DFT results

Crystal  Symmetry  Case  Functional  Remark  Specific surface energy [J/m2]
MgGa2  P63/mmc  (0001) surface, 6.8 Å film  HISS  doubtful: it includes the strain energy of another functional's geometry  1.45
Sc5Rh4Sn  P4/mmm  (110) surface, 8.9 Å film  N12  doubtful: it includes the strain energy of another functional's geometry  1.61
Ag2SeO4  #70  (001) surface, 15.7 Å slab  HSE06  -  0.29
K2Ni3Se4  #70  (010) surface, 7.8 Å slab  HISS  doubtful: it includes the strain energy of another functional's geometry  1.05
V7Cr  I4/mmm  (100) surface, 8.3 Å film  vdW-DF-C09  doubtful: it includes the strain energy of another functional's geometry  3.05
Ti2TaGe2  P4/mbm  (100) surface, 6.8 Å film  HSE03+SOC  doubtful: it includes the strain energy of another functional's geometry  2.52
AuSnInSe3  #63  (110) surface, 11.5 Å slab  LDA  doubtful: it includes the strain energy of another functional's geometry  0.56
AcSCl  #216  (110) surface, 22.1 Å slab  HSE06  -  0.45
NiTi  P21/m  (001) surface, 18.6 Å film  WC  doubtful: it includes the strain energy of another functional's geometry  1.92
Ag2SiSe3  #36  (100) surface, 12.0 Å slab  LAK  doubtful: it includes the strain energy of another functional's geometry  0.19
ilmenite ZnSnO3  -  (0001) surface, 4.7 Å slab  MACE-MPA-0 (machine-learned potential)  -  0.41
Mg3N2  #194  (10-10) surface, 9.0 Å slab  SevenNet-0 (machine-learned potential)  -  1.10
CaHfS3  #62  (100) surface, 3.5 Å slab  r²SCAN  -  1.05
PBr5  #57  (010) surface, 8.8 Å slab  PBEsol  -  0.05
Ta6Fe7 μ phase  -  (10-11) surface, 12.3 Å slab  optPBE-vdW  doubtful: it includes the strain energy of another functional's geometry  3.17
Sc2Ag2Al  #65  (100) surface, 8.8 Å slab  PBEsol  -  1.49
wolframite-type MgMoO4  #13  (110) surface, 3.6 Å slab  r²SCAN  -  0.65
Ti5S4  #87  (110) surface, 19.7 Å slab  PET-OMat-S (machine-learned potential)  -  0.63
LaIrPdGa2  #129  (100) surface, 6.4 Å slab  MS0  doubtful: it includes the strain energy of another functional's geometry  1.26
Pd2Ag7  #162  (10-10) surface, 12.8 Å slab  PET-OMat-S (machine-learned potential)  -  1.03
Ta2Se3  #11  (010) surface, 10.1 Å slab  PBEsol  doubtful: this method may have relaxed the cell to another structure than the given one  0.99
Mg2ZnSSe2  #36  (100) surface, 6.2 Å slab  HSE06  -  0.52
Ca2PdAu  P21/m  (010) surface, 6.7 Å film  PBEsol  -  0.92
NpAs  #225  (001) surface, 5.7 Å slab  optPBE-vdW  -  0.92